{"compound": "RhCu8", "space_group": "I4/mmm", "method": "r²SCAN+rVV10", "volume [Å³ per atom]": 11.6}
{"compound": "Pt2ZnGa2", "space_group": "P-3m1", "method": "rev-vdW-DF2", "volume [Å³ per atom]": 16.4}
{"compound": "TiV2CN2", "space_group": "P3m1", "method": "hybrid DFT (HSE06)", "volume [Å³ per atom]": 9.0}
{"compound": "MnFe5", "space_group": "P2/m", "method": "DFT (r2SCAN)", "remark": "doubtful: the cell isn't fully relaxed", "volume [Å³ per atom]": 11.6}
{"compound": "EuRuIrGe2", "space_group": "F222", "method": "DFT-PBEsol", "volume [Å³ per atom]": 17.9}
{"compound": "YMn2GeSi", "space_group": "I4mm", "method": "hybrid DFT (HSE06)", "remark": "doubtful", "volume [Å³ per atom]": 18.4}
{"compound": "MgZn3Se3Te", "space_group": "P3m1", "system": "+0.5% biaxial strain in the (11-20) plane", "method": "DFT-PBEsol", "volume [Å³ per atom]": 24.8}
{"compound": "LaY2In", "space_group": "Pmm2", "method": "DFT-PBEsol", "volume [Å³ per atom]": 29.2}
{"compound": "NbTi3Sb2P2", "space_group": "P3m1", "method": "PET-OMat-S (machine-learned potential)", "volume [Å³ per atom]": 18.4}
{"compound": "Hf4RhZn", "space_group": "P4/mmm", "system": "+3% biaxial strain in the (001) plane", "method": "hybrid DFT (HSE06)", "volume [Å³ per atom]": 19.9}
{"compound": "FrLuS2", "space_group": "P63/mmc", "method": "PET-MAD-S 1.6 (machine-learned potential)", "volume [Å³ per atom]": 28.7}
{"compound": "Be4SeO3", "space_group": "P-43m", "method": "DFT (r2SCAN)", "volume [Å³ per atom]": 9.2}
{"compound": "Nb3Ru", "space_group": "P4/mmm", "method": "DFT (r2SCAN)", "volume [Å³ per atom]": 16.7}
{"compound": "TaNbWMn", "space_group": "Imm2", "method": "hybrid DFT (HSE06)", "volume [Å³ per atom]": 15.5}
{"compound": "In4P3As", "space_group": "R3m", "method": "PET-OMat-S (machine-learned potential)", "volume [Å³ per atom]": 27.2}
{"compound": "GaBNP", "space_group": "P3m1", "method": "PET-OMat-S (machine-learned potential)", "volume [Å³ per atom]": 12.1}
{"compound": "FrCsAt2", "space_group": "P4/mmm", "system": "-0.8% biaxial strain in the (001) plane", "method": "optB86b-vdW", "volume [Å³ per atom]": 50.4}
{"compound": "Zr2RuIn", "space_group": "P4/mmm", "system": "at 4 GPa", "method": "hybrid DFT (HSE06)", "volume [Å³ per atom]": 19.2}
{"compound": "CuAgB2S2Se2", "space_group": "C2", "system": "-1.6% biaxial strain in the (010) plane", "method": "PET-OMat-S (machine-learned potential)", "volume [Å³ per atom]": 16.6}
{"compound": "SeTe2", "space_group": "P1", "system": "+1% biaxial strain in the (001) plane", "method": "HSE06+D3", "volume [Å³ per atom]": 33.3}
{"compound": "Zn2Cd2Se2TeS", "space_group": "P1", "method": "PET-OMat-S+D3(BJ) (machine-learned potential)", "volume [Å³ per atom]": 25.9}
{"compound": "WMoGeSi3", "space_group": "Amm2", "method": "HSEsol", "volume [Å³ per atom]": 13.5}
{"compound": "CuV2O6", "space_group": "P-1", "system": "-0.5% uniaxial strain along [001]", "method": "hybrid DFT (HSE06)", "volume [Å³ per atom]": 13.1}
{"compound": "chalcopyrite-type CuPN2", "method": "DFT (r2SCAN)", "volume [Å³ per atom]": 9.5}